Crystal	Symmetry	Functional	Result
monoclinic Ni$_{3}$Pt$_{4}$Ti$_{2}$	C2/m	DFT (r2SCAN)	bandgap calculated with spin–orbit coupling (SOC) 0.00 eV
tetragonal Co$_{2}$GaNb$_{2}$	P4/mbm	DFT (r2SCAN)	real part of the dielectric function at 633 nm 9.4; dielectric loss factor ε″ at 633 nm wavelength 35
monoclinic C$_{7}$Y$_{4}$	P2$_{1}$/c	HSE06 + SOC	smallest principal electron effective mass 0.11 mₑ; largest principal electron effective mass 2.0 mₑ; m$_{e}$* (DOS) 0.42 mₑ; 300 K effective density of conduction-band states N$_{C}$ 6.8e+18 cm^-3; m$_{h}$* 0.39 mₑ; smallest eigenvalue of the hole effective mass tensor 0.24 mₑ
hexagonal CaGeNi$_{2}$	P6$_{3}$/mmc	DFT (r2SCAN)	reflectance at 450 nm 50 %; reflectance at 550 nm 42 %; reflectance at 633 nm 51 %; reflectance at 650 nm 52 %
cubic Ge$_{6}$Ir$_{7}$Mn$_{4}$	Im$\bar{3}$m	r²SCAN + SOC	spin magnetization 0.83 T
orthorhombic CuP$_{4}$Si$_{3}$	Fmm2	DFT (r2SCAN)	Cu 3d PDOS at E$_{F}$ (states/eV/Cu atom) 0.036; Si 3p PDOS at E$_{F}$ (states/eV/Si atom) 0.19; P 3p PDOS at E$_{F}$ (states/eV/P atom) 0.078
Ca4Bi3	I-43d	r²SCAN+rVV10	L* value 67; a* value -4; color parameter b* -7; chroma in the CIE L*a*b* colour space 8
monoclinic BBiO$_{4}$Sr	P2$_{1}$/c	DFT (r2SCAN)	second-order elastic constant C$_{46}$ -1.4 GPa
tetragonal HoNi2Si2	I4/mmm	DFT (r2SCAN)	mean atoms-in-molecules (AIM) basin volume for Ho 15.0 Å³; mean atoms-in-molecules (AIM) basin volume for Ni 13.7 Å³; mean atoms-in-molecules (AIM) basin volume for Si 15.3 Å³
monoclinic AlCaIrZn	C2/m	DFT (r2SCAN)	DOS at E$_{F}$ 0.50 per eV per atom
LaIr2Sn2	P21/m	DFT (r2SCAN)	La 5d PDOS at E$_{F}$ (states/eV/La atom) 0.57; La 4f PDOS at E$_{F}$ (states/eV/La atom) 0.089; Ir 5d PDOS at E$_{F}$ (states/eV/Ir atom) 0.73; Sn 5s PDOS at E$_{F}$ (states/eV/Sn atom) 0.061; Sn 5p PDOS at E$_{F}$ (states/eV/Sn atom) 0.35
Y5CoBi2	Pnma	r²SCAN+rVV10	DOS(E$_{F}$) (with SOC) 0.52 per eV per atom
tetragonal Mo$_{4}$V$_{4}$W	I4/mmm	DFT (r2SCAN)	real part of the dielectric function at 633 nm -1.7; dielectric loss factor ε″ at 633 nm wavelength 28
Mg3AuN	Pm-3m	DFT (r2SCAN)	reflectance at 450 nm 28 %; reflectance at 550 nm 69 %; reflectance at 633 nm 71 %; reflectance at 650 nm 71 %
Ba2Sr	Immm	DFT (r2SCAN)	ε″ (interband, 3 eV) 4.1; ε″ (interband, 5 eV) 1.7
Ca2Pt3AlGe4	P-4m2	DFT (r2SCAN)	Ca 3d PDOS at E$_{F}$ (states/eV/Ca atom) 0.29; Pt 5d PDOS at E$_{F}$ (states/eV/Pt atom) 0.30; Al 3p PDOS at E$_{F}$ (states/eV/Al atom) 0.16; Ge 4s PDOS at E$_{F}$ (states/eV/Ge atom) 0.065; Ge 4p PDOS at E$_{F}$ (states/eV/Ge atom) 0.41
Li2BeBr4	I-42m	r²SCAN+rVV10	E above hull 33 meV/atom; cohesive energy of the solid 3.32 eV per atom; volumetric mass density 3.16 g cm⁻³
TiRhGa2	Cmcm	DFT (r2SCAN)	EFG V$_{zz}$ (Ti) -2.31 ×10²¹ V/m²; titanium electric field gradient (EFG) asymmetry parameter 0.31; abs(C$_{Q}$) for Ti 13.8 MHz; highest ν$_{NQR}$(Ti) 2.93 MHz; EFG V$_{zz}$ (Rh) 4.57 ×10²¹ V/m²; rhodium electric field gradient (EFG) asymmetry parameter 0.23
rhombohedral ordered ScHf$_{0.5}$Zr$_{0.5}$	R3m	DFT (r2SCAN)	saturation magnetization 0.084 T; spin polarization of the density of states at the Fermi level 13 %
rhombohedral AsO$_{3}$Tl	R$\bar{3}$	hybrid DFT (HSE06)	computed E$_{g}$^dir 3.48 eV; bandgap calculated with spin–orbit coupling (SOC) 2.93 eV; computed lowest direct bandgap including spin-orbit interaction 3.32 eV
orthorhombic ordered Sr$_{0.5}$Ca$_{0.5}$Au$_{5}$	Pmmm	DFT (r2SCAN)	Sr 4d PDOS at E$_{F}$ (states/eV/Sr atom) 0.35; Ca 3d PDOS at E$_{F}$ (states/eV/Ca atom) 0.25; Au 5d PDOS at E$_{F}$ (states/eV/Au atom) 0.084
monoclinic CuInMnSe$_{3}$	Cm	r²SCAN+rVV10	magnetic moment 0.0 Bohr magnetons per atom
CaLaAuZn	F-43m	DFT (r2SCAN)	ΔH$_{f}$ -0.6 eV per atom
orthorhombic Al$_{3}$HfIr$_{2}$NiZr$_{2}$	Amm2	DFT (r2SCAN)	5d orbital population per Ir atom (occupied states) 8.0; occupied Ir 5d band center relative to the Fermi level -3.32 eV; 3p orbital population per Al atom (occupied states) 2.4; occupied Al 3p band center relative to the Fermi level -3.22 eV